Computed values

compound & symmetry & functional & remark & formation energy [eV per atom] \\
\hline
orthorhombic Mn$_5$Ga & #65 & PBEsol & - & -0.07 \\
cubic HfZrMoRh & #216 & HSE06 & - & -0.56 \\
Pb2Sn2HgTe5 & Cm & LDA & doubtful: it includes the strain energy of another functional's geometry & -0.23 \\
monoclinic SrSb$_3$ & #12 & MACE-MPA-0 (machine-learned potential) & - & -0.44 \\
orthorhombic Sr$_2$Y$_2$CuAgSe$_6$ & #38 & HSE06 & - & -1.75 \\
cubic LiZrIrSn & #216 & LDA & - & -0.85 \\
Ba3MgO & Pm-3m & HSE06 & doubtful: it includes the strain energy of another functional's geometry & -1.03 \\
LuMoN3 & Cmcm & mBEEF & doubtful: it includes the strain energy of another functional's geometry & -1.01 \\
BaSrMg4In2Ga2 & Amm2 & PET-OMat-S (machine-learned potential) & - & -0.31 \\
rhombohedral In$_4$GaAs$_4$Sb & #160 & PBEsol & - & -0.16 \\
trigonal HfTiSnO$_6$ & #149 & RPA@r2SCAN & - & -2.85 \\
hexagonal Y$_2$Ni$_2$Te & #187 & r2SCAN+rVV10 & - & -0.86 \\